Computed values

| Formula | Case | Theory | Largest angle subtended at Co by C and N [°] | ∠N–Co–N [°] |
|---|---|---|---|---|
| gaseous Co(CO)2(NO)(py)⁺ | doublet, cation of: dicarbonyl(nitrosyl)(pyridine)cobalt | ωB97X-D3(BJ) | 109 | 134 |